{"compound": "w-AlN", "system": "Sc_{Al}–Hf_{Al} complex, lowest-energy structure taken separately for each charge", "method": "HSE06 hybrid DFT", "remark": "its two charges lie on unlike sites or axes; not checked against measurements", "Fermi level above E_V at which the stable charge state changes between +1 and 0, for a hydrostatic volume change of -1.5% [eV]": 4.454, "Fermi level above E_V at which the stable charge state changes between +1 and 0, for a hydrostatic volume change of +1.5% [eV]": 4.378, "Fermi level above E_V at which the stable charge state changes between +1 and 0, with -2% biaxial strain in the (001) plane [eV]": 4.507, "Fermi level above E_V at which the stable charge state changes between +1 and 0, with +2% biaxial strain in the (001) plane [eV]": 4.289, "(+1/0) charge transition level above the VBM at -1% strain under uniaxial stress along [100], most favorable defect orientation [eV]": 4.424, "(+1/0) charge transition level above the VBM at +1% strain under uniaxial stress along [100], most favorable defect orientation [eV]": 4.387}
{"compound": "monoclinic ZrO2", "space_group": "P21/c, #14", "system": "Si_{Zr}–C_{O} complex, lowest-energy structure taken separately for each charge", "method": "HSE06 hybrid DFT", "remark": "the supercell may bias an open shell's anisotropy; not checked against measurements", "Fermi level above E_V at which the stable charge state changes between +3 and +2, for a hydrostatic volume change of -1.5% [eV]": 2.750, "Fermi level above E_V at which the stable charge state changes between +3 and +2, for a hydrostatic volume change of +1.5% [eV]": 2.871, "Fermi level above E_V at which the stable charge state changes between +3 and +2, with -2% biaxial strain in the (001) plane [eV]": 2.856, "Fermi level above E_V at which the stable charge state changes between +3 and +2, with +2% biaxial strain in the (001) plane [eV]": 2.814, "(+3/+2) charge transition level above the VBM at -1% strain under uniaxial stress along [100] [eV]": 2.831, "(+3/+2) charge transition level above the VBM at +1% strain under uniaxial stress along [100] [eV]": 2.782}
{"compound": "baddeleyite-type HfO2", "system": "H_{i}–Ta_{Hf} complex, lowest-energy structure taken separately for each charge", "method": "HSE06 hybrid DFT", "remark": "the pair may not be bound; not checked against measurements", "Fermi level above E_V at which the stable charge state changes between +2 and 0, for a hydrostatic volume change of -1.5% [eV]": 3.676, "Fermi level above E_V at which the stable charge state changes between +2 and 0, for a hydrostatic volume change of +1.5% [eV]": 3.668, "Fermi level above E_V at which the stable charge state changes between +2 and 0, with -2% biaxial strain in the (001) plane [eV]": 3.782, "Fermi level above E_V at which the stable charge state changes between +2 and 0, with +2% biaxial strain in the (001) plane [eV]": 3.606, "(+2/0) charge transition level above the VBM at -1% strain under uniaxial stress along [100] [eV]": 3.698, "(+2/0) charge transition level above the VBM at +1% strain under uniaxial stress along [100] [eV]": 3.626}
{"compound": "CuAu-type InGaAs2", "system": "Pt_{Ga} center, atomically ordered alloy, global-minimum geometry for each charge state q", "method": "HSE06 hybrid DFT", "remark": "not checked against measurements", "Fermi level above E_V at which the stable charge state changes between 0 and -1, for a hydrostatic volume change of -1.5% [eV]": 0.462, "Fermi level above E_V at which the stable charge state changes between 0 and -1, for a hydrostatic volume change of +1.5% [eV]": 0.465, "Fermi level above E_V at which the stable charge state changes between 0 and -1, with -2% biaxial strain in the (001) plane [eV]": 0.466, "Fermi level above E_V at which the stable charge state changes between 0 and -1, with +2% biaxial strain in the (001) plane [eV]": 0.427, "defect level E(0/-1) − E_v in the most stable orientation, uniaxially stressed to -1% strain along [100] in the tetragonal setting [eV]": 0.461, "defect level E(0/-1) − E_v in the most stable orientation, uniaxially stressed to +1% strain along [100] in the tetragonal setting [eV]": 0.460}
{"compound": "hexagonal La2O3", "space_group": "P-3m1, #164", "system": "V_{O}–Zr_{La} complex, lowest-energy structure taken separately for each charge", "method": "HSE06 hybrid DFT", "remark": "the supercell may bias an open shell's anisotropy; not checked against measurements", "Fermi level above E_V at which the stable charge state changes between +3 and +2, for a hydrostatic volume change of -1.5% [eV]": 3.936, "Fermi level above E_V at which the stable charge state changes between +3 and +2, for a hydrostatic volume change of +1.5% [eV]": 4.053, "Fermi level above E_V at which the stable charge state changes between +3 and +2, with -2% biaxial strain in the (001) plane [eV]": 3.824, "(+3/+2) charge transition level above the VBM at -1% strain under uniaxial stress along [100], most favorable defect orientation [eV]": 3.954, "(+3/+2) charge transition level above the VBM at +1% strain under uniaxial stress along [100], most favorable defect orientation [eV]": 3.993}
{"compound": "zinc-blende SiGe", "space_group": "F-43m", "system": "Nb on Si's site, an ordered alloy, in its lowest form at each charge", "method": "HSE06 hybrid DFT", "remark": "not checked against measurements", "Fermi level above E_V at which the stable charge state changes between 0 and -1, for a hydrostatic volume change of -1.5% [eV]": 0.451, "Fermi level above E_V at which the stable charge state changes between 0 and -1, for a hydrostatic volume change of +1.5% [eV]": 0.440, "ε(0/-1) − E_VBM at -2% (001) biaxial strain, lowest-energy orientation [eV]": 0.430, "ε(0/-1) − E_VBM at +2% (001) biaxial strain, lowest-energy orientation [eV]": 0.304, "(0/-1) charge transition level above the VBM at -1% strain under uniaxial stress along [110], most favorable defect orientation [eV]": 0.396, "(0/-1) charge transition level above the VBM at +1% strain under uniaxial stress along [110], most favorable defect orientation [eV]": 0.411}
{"compound": "cuprite (Cu2O)", "system": "Cl_{O}–Cl_{O} complex, lowest-energy structure taken separately for each charge", "method": "HSE06 hybrid DFT", "remark": "the supercell may bias an open shell's anisotropy; not checked against measurements", "Fermi level above E_V at which the stable charge state changes between 0 and -1, for a hydrostatic volume change of -1.5% [eV]": 1.278, "Fermi level above E_V at which the stable charge state changes between 0 and -1, for a hydrostatic volume change of +1.5% [eV]": 1.290, "ε(0/-1) − E_VBM at -2% (001) biaxial strain, lowest-energy orientation [eV]": 1.208, "ε(0/-1) − E_VBM at +2% (001) biaxial strain, lowest-energy orientation [eV]": 1.186, "(0/-1) charge transition level above the VBM at -1% strain under uniaxial stress along [110], most favorable defect orientation [eV]": 1.255, "(0/-1) charge transition level above the VBM at +1% strain under uniaxial stress along [110], most favorable defect orientation [eV]": 1.267}
{"compound": "Si2N2O", "space_group": "Cmc21, #36", "system": "N_{O}–N_{O} complex, lowest-energy structure taken separately for each charge", "method": "HSE06 hybrid DFT", "remark": "the supercell may bias an open shell's anisotropy; not checked against measurements", "Fermi level above E_V at which the stable charge state changes between +2 and +1, for a hydrostatic volume change of -1.5% [eV]": 0.207, "Fermi level above E_V at which the stable charge state changes between +2 and +1, for a hydrostatic volume change of +1.5% [eV]": 0.239, "Fermi level above E_V at which the stable charge state changes between +2 and +1, with -2% biaxial strain in the (001) plane [eV]": 0.270, "Fermi level above E_V at which the stable charge state changes between +2 and +1, with +2% biaxial strain in the (001) plane [eV]": 0.340, "(+2/+1) charge transition level above the VBM at -1% strain under uniaxial stress along [100] [eV]": 0.228, "(+2/+1) charge transition level above the VBM at +1% strain under uniaxial stress along [100] [eV]": 0.206}